According to optB88-vdW, hexagonal NbW3S8 (No. 187) (under 0.5 GPa pressure) (remark: doubtful) has a density of electronic states g(E) within roughly 0.4 eV on either side of the Fermi level of 0.188 states/eV per atom.